DFT results

| formula | system | theory | remark | result |
|---|---|---|---|---|
| CH2NC adsorption on Ru/Si-terminated CsCl-type RuSi(110) | - | optB88-vdW//rev-vdW-DF2 | the same calculation in rev-vdW-DF2 missed its lab check | formation energy w.r.t. CH4(g) + NH3(g) + H2(g) 3.54 eV |
| CCHCH(O)CCC adsorbed on Ru(10-11) | - | optB88-vdW//rev-vdW-DF2 | the same calculation in rev-vdW-DF2 missed its lab check | formation energy w.r.t. CH4(g) + H2O(g) + H2(g) 6.75 eV |
| CCN adsorbed on the Si-terminated Mo3Si(110) surface | - | r2SCAN+rVV10//rev-vdW-DF2 | the same calculation in rev-vdW-DF2 missed its lab check | formation energy w.r.t. CH4(g) + NH3(g) + H2(g) 4.49 eV |
| SiHF2 adsorbed on the Si-terminated CoSi2(111) surface | - | r2SCAN+rVV10//rev-vdW-DF2 | the same calculation in rev-vdW-DF2 missed its lab check | formation energy w.r.t. HF(g) + SiH4(g) + H2(g) -3.61 eV |
| self-trapped-hole peroxide center with net charge +2 in amorphous Ga-Zn mixed oxide ([Ga]:[Zn] = 1:2) | on atoms within a few Å of an O site at the top of the valence band, originally bonded to Zn at 1.89 Å, Zn at 1.94 Å, Zn at 1.96 Å, Zn at 1.97 Å, Fermi level at the conduction band minimum, against the perfect film | DFT-HSE06 | a learned potential made the glass; not checked against measurements, and a related check on crystals missed; one site in one model | defect formation energy E^f[X^q] for q = +2 4.91 eV |
| CH3N(CH2)CH2 on Cu(111) | - | RPBE//rev-vdW-DF2 | the same calculation in rev-vdW-DF2 missed its lab check | formation energy w.r.t. CH4(g) + NH3(g) + H2(g) 5.04 eV |
| substitutional Cl at the O site in low-density amorphous InGaZnO4 (ρ = 5.53 g/cm³) | averaged over sites, Fermi level at EC, chemical potentials from ½Cl2 and ½O2 | HSE06 (relaxed in HSE06) | a learned potential made the glass; not checked against measurements; some of its traps are shallow in r2SCAN, and may ionise in a larger cell | defect formation energy E^f[X^q] for q = -1 2.25 eV |
| Ir(cyclo[C(CHCH3)CHCHCHCH]) adsorbed on Ir(111) precovered with 5.8 O per nm² | 1.03 nm² cell | r2SCAN+rVV10//rev-vdW-DF2 | the same calculation in rev-vdW-DF2 missed its lab check on clean surfaces | formation energy relative to Ir(s), CH4(g) and H2(g) 7.65 eV; change in E_ads with respect to the pristine surface (positive = less strongly bound) 0.58 eV |
| F_O defect in a-In-Ga-Zn-O with a cation ratio of In:Ga:Zn = 4:2:3 | O site, bond lengths before defect formation: 1.83 Å to Ga, 2.03 Å to Zn, 2.18 Å to In, εF at CBM, vs. ½F2 and ½O2 | DFT-r2SCAN | a learned potential made the glass; not checked against measurements; one site in one model | defect formation energy E^f[X^q] for q = +1 -1.30 eV |
| Al(Me-amd)Cl adsorbed on Al/Ni-terminated NiAl(110) | Me-amd: N,N'-dimethylacetamidinate | rev-vdW-DF2 | this method missed its lab check | energy of formation from Al(s), CH4(g), NH3(g), HCl(g) and H2(g) 0.69 eV |
| MoCp adsorbed on Si-terminated hexagonal MoSi2(10-11) | - | optB88-vdW//rev-vdW-DF2 | the same calculation in rev-vdW-DF2 missed its lab check | formation energy relative to Mo(s), CH4(g) and H2(g) 4.26 eV |
| Al-terminated RuAl(100) with an adsorbed Ru atom | - | optB88-vdW//rev-vdW-DF2 | the same calculation in rev-vdW-DF2 missed its lab check | formation energy, Ru(s) reference 1.37 eV |